PBEsol predicts that LiRh₃ (space group Imm2) (remark: not checked against measurements) has a ballistic conductance per area (across the (111) plane) of 1.30 ×10¹⁵ S/m² and a ballistic conductance per area (mean over all planes) of 1.15 ×10¹⁵ S/m².

HSE06 gives YPtGe2 (space group Immm) (r2SCAN structure, axes a < b < c) a ballistic conductance per area (across the (001) plane) of 0.253 ×10¹⁵ S/m², a ballistic conductance per area (across the (100) plane) of 0.341 ×10¹⁵ S/m², a ballistic conductance per area (across the (010) plane) of 0.190 ×10¹⁵ S/m², a ballistic conductance per area (across the (110) plane) of 0.322 ×10¹⁵ S/m², a ballistic conductance per area (across the (101) plane) of 0.340 ×10¹⁵ S/m² and a ballistic conductance per area (across the (011) plane) of 0.221 ×10¹⁵ S/m².

TASK predicts that Ni₂AuSn₄ (space group R-3m) (remark: not checked against measurements) has a ballistic conductance per area (across the (0001) plane) of 0.429 ×10¹⁵ S/m², a ballistic conductance per area (across the (10-10) plane) of 0.674 ×10¹⁵ S/m², a ballistic conductance per area (across the (11-20) plane) of 0.651 ×10¹⁵ S/m², a ballistic conductance per area (across the (10-11) plane) of 0.672 ×10¹⁵ S/m² and a ballistic conductance per area (mean over all planes) of 0.580 ×10¹⁵ S/m².